Computed values

Compound  System  Theory  Remark  Fractional carrier population of layer 3 from the bottom at an n-type doping of 1×10¹³ cm⁻²  Fractional carrier population of layer 4 from the bottom at an n-type doping of 1×10¹³ cm⁻²  Fractional carrier population of layer 1 from the bottom at an n-type doping of 3×10¹³ cm⁻²  Fractional carrier population of layer 2 from the bottom at an n-type doping of 3×10¹³ cm⁻²  Fractional carrier population of layer 3 from the bottom at an n-type doping of 3×10¹³ cm⁻²  Fractional carrier population of layer 4 from the bottom at an n-type doping of 3×10¹³ cm⁻²
parallel-stacked 4-layer MoSe2 with an AbA BcB AbA BcB sequence  sites lettered from the bottom, anions in capitals, doped by two symmetric gates, carriers at 300 K, atoms held fixed  rev-vdW-DF2  not checked against measurements  0.37  0.15  0.23  0.26  0.32  0.19
a 4-layer stack of WS2 in AbA BcB AbA BcB stacking  sites lettered from the bottom, anions in capitals, doped by two symmetric gates, carriers at 300 K, atoms held fixed  rev-vdW-DF2  not checked against measurements  0.37  0.16  0.26  0.23  0.30  0.20
4-layer stack of InSe in AbbA BccB CaaC AbbA stacking  sites lettered from the bottom, anions in capitals, doped by two symmetric gates, carriers at 300 K, atoms held fixed  rev-vdW-DF2 with spin-orbit coupling  not checked against measurements  0.27  0.24  0.25  0.24  0.25  0.26